Simulation summary

Crystal & Symmetry & Case & Functional & Remark & Applied uniaxial stress (σ > 0 for tension) [GPa] \\
\hline
beta-Si$_3$N$_4$ & - & [0001] axis strained by +2.4%, remaining dimensions unchanged & PBE & - & 11.75 \\
orthorhombic Ga2AlInSb4 (gallium aluminum indium antimonide) & Pmm2, orthorhombic & +4.5% uniaxial strain along [010], other dimensions held & PBE & - & 3.275 \\
orthorhombic FeAgO$_2$ & Cmcm, no. 63 & +1% [100] uniaxial strain & PBE & doubtful & 1.323 \\
Cd5ZnSSe5 & Pm & +3.6% uniaxial strain along [010], other dimensions held & PBE & - & 2.397 \\
monoclinic BiSbTe$_3$ & P2/m, no. 10 & +1% [010] uniaxial strain & PBE+D3 & - & 0.516 \\
WMo3Te8 & Pmm2 & +2% uniaxial strain along [001], other dimensions held & rev-vdW-DF2 & - & 2.385 \\
L11 CuNi & - & [1$\bar{1}$00] axis strained by -2.4%, remaining dimensions unchanged & LDA & doubtful & -10.30 \\
stannite Cu2HgSiTe4 & I-42m & +1.5% uniaxial strain along [110], other dimensions held & PBE & doubtful & 1.059 \\
orthorhombic VNbO$_5$ & Pmn2$_1$, no. 31 & -2% [010] uniaxial strain & r2SCAN & - & -3.152 \\
B20 CoSi & P213 & -4.5% uniaxial strain along [110], other dimensions held & PBEsol & doubtful & -22.16 \\
orthorhombic CdPb$_3$SeTe$_3$ & Pmmm, no. 47 & -3.6% [010] uniaxial strain & PBEsol & - & -5.184 \\
trigonal Sn$_2$GeTe$_3$ & P$\bar{3}$m1, no. 164 & [0001] axis strained by +2%, remaining dimensions unchanged & PBEsol & - & 1.597 \\
antiperovskite AlTi$_3$N & - & +3% [110] uniaxial strain & PBEsol & - & 3.362 \\
cubic Ru$_2$CuP$_2$I$_2$ & F$\bar{4}$3m, no. 216 & [111] axis strained by +1%, remaining dimensions unchanged & PBE & doubtful & 1.026 \\
orthorhombic NiMnGe & Pnma, no. 62 & [010] axis strained by +3.6%, remaining dimensions unchanged & PBE & doubtful & 6.678 \\
monoclinic Ga$_3$In$_2$N$_5$ & C2, no. 5 & -2% [010] uniaxial strain & PBEsol & doubtful & -2.536 \\
Nb2ZrMoO8 & Pmm2 & +1.5% uniaxial strain along [010] & PBEsol & - & 3.483 \\
W3GeSi5 & Fmm2 & -3% uniaxial strain along [001], other dimensions held & r2SCAN & - & -19.01 \\
Co4AgCu3 & I4/mmm & +0.8% uniaxial strain along [001] & PBE & doubtful & 1.055 \\
orthorhombic Al$_2$CuTi & Imm2, no. 44 & +4.5% [010] uniaxial strain & PBE & doubtful & 7.465 \\
tetragonal Ni$_3$Pt$_3$Fe$_2$ & P4mm, no. 99 & -2% [001] uniaxial strain & PBEsol & doubtful & -3.391 \\
orthorhombic Sn$_2$CSi$_5$ & Cmm2, no. 35 & -1% [100] uniaxial strain & PBEsol & - & -0.982 \\
AgInSn2 & P-6m2 & -2% uniaxial strain along [11-20] & LDA & - & -0.471 \\
orthorhombic Pd$_3$Mg & Cmmm, no. 65 & -3.6% [001] uniaxial strain & PBE & - & -3.642 \\
PtNi4Zn5 & C2/m & +3% uniaxial strain along [100] & PBE & - & 3.299 \\
trigonal Sn$_3$TiS$_5$Se$_3$ & P3m1, no. 156 & -2.4% [1$\bar{1}$00] uniaxial strain & PBE+D3(BJ) & - & -2.740 \\
hexagonal GaZn$_5$ & P$\bar{6}$m2, no. 187 & -4.5% [1$\bar{1}$00] uniaxial strain & WC & - & -6.887 \\
tetragonal CoMnLa$_2$Si$_2$ & P$\bar{4}$m2, no. 115 & +3.6% [110] uniaxial strain & PBEsol & doubtful & 6.237 \\
AlCu & P-6m2 & -1% uniaxial strain along [1-100] & LDA & doubtful & -1.585 \\
cubic Ag & Fm$\bar{3}$m, no. 225 & +3.6% [110] uniaxial strain & PBE & - & 2.312 \\
cubic CuCoNb$_6$ & Pm$\bar{3}$, no. 200 & +1.6% [001] uniaxial strain & LDA & doubtful & 5.469 \\
cubic CuFeSr$_2$O$_6$ & Fm$\bar{3}$m, no. 225 & -1.2% [111] uniaxial strain & PBEsol & doubtful & -2.391 \\